DFT results

| Compound | Symmetry | System | measured | Functional | Remark | Static permittivity |
|---|---|---|---|---|---|---|
| K2TeBr4I2 | C2/m, No. 12 | - | - | DFT (r2SCAN) | - | 8 |
| BaSO4 | Cmcm | - | BaSO4 (barite, Pnma): static permittivity = 12.6 (single crystal, principal axis 2) | DFT (PBEsol) | - | 7 |
| Be6S5O | P31m | +1.6% biaxial strain in the (0001) plane, other dimensions held | - | DFT (PBEsol) | - | 8 |
| Rb2CaSnO4 (rubidium calcium tin oxide) | P2/m, No. 10 | - | - | r2SCAN+D3(BJ) | - | 11 |
| Ba2AlTaO6 (barium aluminum tantalate) | Fm-3m, No. 225 | - | - | r2SCAN+D3(BJ) | - | 23 |
| Al2PSb | Pmc21, No. 26 | +2.4% uniaxial deformation along [001], cell otherwise fixed | - | DFT (PBEsol) | doubtful | 13 |
| Li2TaBiO6 | R3 | +0.5% biaxial strain in the (0001) plane | - | DFT (r2SCAN) | - | 29 |
| Al3As2Sb | I-4m2, No. 119 | - | - | DFT (PBEsol) | doubtful | 13 |
| ZnCdGa4O8 (zinc cadmium gallium oxide) | C2/m, No. 12 | under +2.4% shear between [001] and [010] | - | DFT (PBEsol) | doubtful | 13 |
| Mg2CdZnO4 (magnesium cadmium zinc oxide) | P-42m, No. 111 | - | - | PBEsol+U | - | 8 |
| Zn4Te3Se | P-43m | - | - | DFT (PBEsol) | doubtful | 11 |
| MgCdZn3Se5 (magnesium cadmium zinc selenide) | R3m, No. 160 | - | - | DFT (r2SCAN) | - | 9 |
| YWN3 (yttrium tungsten nitride) | Pmc21, No. 26 | - | - | DFT (PBEsol) | - | 25 |
| Cs2MgZnAg2Se4 | C222 | - | - | N12 | - | 11 |
| Mg3Ba3SbAs2H3 | R3, No. 146 | - | - | DFT (r2SCAN) | - | 14 |
| RaSrSTe | R3m | on the lattice of BaSrSTe | - | DFT (r2SCAN) | - | 11 |
| CaLuLiS3 (calcium lutetium lithium sulfide) | C2/m, No. 12 | - | - | DFT (PBEsol) | - | 16 |
| Na3Ba2CaP2Bi | Amm2 | - | - | DFT (PBEsol) | doubtful | 27 |
| LaBiAl2O6 (lanthanum bismuth aluminum oxide) | R3, No. 146 | - | - | DFT (r2SCAN) | - | 55 |
| SnZn2SiN4 | I-4, No. 82 | +2% biaxial strain parallel to (001) | - | DFT (r2SCAN) | - | 11 |
| AlPOTe3 | P1, No. 1 | - | - | DFT (r2SCAN) | doubtful | 12 |
| Rb2HOBr | P21/m, No. 11 | -0.5% [001] uniaxial strain | - | DFT (r2SCAN) | - | 6 |
| TiSiO4 (titanium orthosilicate) | I41/a, No. 88 | with the lattice vectors of ZrSiO4 | Ti0.5Si0.5O2 (alloy): static permittivity = 23 (sol-gel film calcined at 600 C, 0.5 kHz to 13 MHz, approximate) | DFT (PBEsol) | - | 34 |
| Y2WN4 (yttrium tungsten nitride) | Fddd, No. 70 | - | - | DFT (r2SCAN) | - | 18 |